Calculated properties

DFT (r2SCAN) run on AgCu [R-3m], on the lattice of PtCu finished: room-temperature resistivity = 2 μΩ-cm
DFT (r2SCAN) run on WVC [P31m, trigonal], using the TiWC cell parameters finished: room-temperature resistivity = 53 μΩ-cm